First-principles data

GGA-PBEsol gives SrMnIn₂ (space group P4/nmm) (using the SrMnBi₂ cell parameters) an average DOS within approximately ±0.2 eV of the Fermi level of 0.980 states/eV per atom and a largest local magnetic moment (spin contribution) of 3.621 μB.
r2SCAN meta-GGA predicts that Li2Pb (space group Fd-3m) (on the lattice of Ga2Pb) has an average DOS within approximately ±0.2 eV of the Fermi level of 0.434 states/eV per atom.
rev-vdW-DF2 gives TaSi₃C₄ (space group P3m1) an average DOS within approximately ±0.2 eV of the Fermi level of 0.310 states/eV per atom.
LDA+U predicts that CoBi₂GeO₆ (space group R3) (-0.75% isotropic strain within the (0001) plane) has an average DOS within approximately ±0.2 eV of the Fermi level of 0.482 states/eV per atom, a spin polarisation in the vicinity of the Fermi level of -100 % and a largest local magnetic moment (spin contribution) of 2.588 μB.
rVV10 predicts that Ni₄SiGe (space group P6̄m2) (using the Pd₄SiGe cell parameters) has an average DOS within approximately ±0.2 eV of the Fermi level of 0.797 states/eV per atom.
GGA-PBEsol gives Ti₂HfMoC₄ (space group C2/m) ([010] axis strained uniaxially by -2.4%) an average DOS within approximately ±0.2 eV of the Fermi level of 0.332 states/eV per atom, an E(ε) − E(0) of 9.372 meV/atom and a uniaxial stress (tension positive) of -11.80 GPa.
GGA-PBE gives ZnVO₂S (space group P4/mmm) an average DOS within approximately ±0.2 eV of the Fermi level of 0.307 states/eV per atom and a largest local magnetic moment (spin contribution) of 0.737 μB.
DFT-LDA gives NiRuCl6 (space group C2) an average DOS within approximately ±0.2 eV of the Fermi level of 0.542 states/eV per atom and a largest local magnetic moment (spin contribution) of 0.988 μB.
r2SCAN+SOC predicts that Pt₂Si (space group P6̄2m) (-1.5% isotropic strain within the (0001) plane) has an average DOS within approximately ±0.2 eV of the Fermi level of 0.207 states/eV per atom, an E(ε) − E(0) of 5.240 meV/atom and an average in-plane stress (σxx + σyy)/2 (tensile > 0) of -3.890 GPa.
GGA-PBE predicts that Mo₂PS₂ (space group R3̄m) (external pressure of 6 GPa) has an average DOS within approximately ±0.2 eV of the Fermi level of 0.641 states/eV per atom.
r2SCAN meta-GGA predicts that Ti₂IrPdSi₄ (space group Pm) (+1.5% isotropic strain within the (001) plane) has an average DOS within approximately ±0.2 eV of the Fermi level of 0.481 states/eV per atom, an E(ε) − E(0) of 2.212 meV/atom and an average in-plane stress (σxx + σyy)/2 (tensile > 0) of 1.690 GPa.
rev-vdW-DF2 gives Si2CSn (space group R3m) (at 2 GPa) an average DOS within approximately ±0.2 eV of the Fermi level of 0.276 states/eV per atom and an average Fermi velocity of 9.560 10⁵ m/s.
GGA-PBEsol gives Sr (space group Im-3m) (+1.6% biaxial strain in the (001) plane) an average DOS within approximately ±0.2 eV of the Fermi level of 1.149 states/eV per atom, an E(ε) − E(0) of 0.481 meV/atom and an average in-plane stress (σxx + σyy)/2 (tensile > 0) of 0.153 GPa.
DFT-LDA gives GeSi₃C₄ (space group Pmm2) an average DOS within approximately ±0.2 eV of the Fermi level of 0.182 states/eV per atom.
GGA-PBEsol predicts that PtPdGeSi (space group Pmc2₁) ([001] axis strained uniaxially by +0.8%) has an average DOS within approximately ±0.2 eV of the Fermi level of 0.243 states/eV per atom, an E(ε) − E(0) of 0.479 meV/atom and a uniaxial stress (tension positive) of 1.325 GPa.
DFT-LDA predicts that WReSSe₃ (space group P3m1) has an average DOS within approximately ±0.2 eV of the Fermi level of 0.464 states/eV per atom.